| compound | symmetry | theory | calculated band gap [eV] |
|---|---|---|---|
| ordered KI0.5Br0.5 | #123 | DFT-HSE06 | 4.15 |
| K3Nb2O9Ta | #99 | HSE06@PBE | 3.44 |